First-principles data

r2SCAN predicts that AgAuRe₂O₈ [I4̄] has an effective mass of electrons of 0.91 mₑ. PBE gives ScPb₂NbO₆ [Pmm2] ((010) plane strained biaxially by -2%) a harmonic mean of the directional hole effective masses of 0.466 mₑ. PBEsol gives ScInN₂ [R3̄m] ((112̄0) plane strained biaxially by +1%) a unit-cell parameter a of 3.269 Å, a c of 15.71 Å, a crystal density of 6.488 g/cm3, an average distance from each atom to its closest neighbor of 2.266 Å, a smallest first-neighbour distance of scandium of 2.246 Å and a distance from Sc to its farthest first-shell neighbor of 2.263 Å. PBEsol predicts that γ-tin(II) fluoride [P4₁2₁2] has a wavenumber of the lowest-lying optical phonon at the Brillouin zone centre (negative if imaginary) of 38.70 1/cm, an average high-frequency dielectric constant of 3.674, an orientationally averaged refractive index in the long-wavelength limit of 1.917 and a n_e − n_o of 0.004.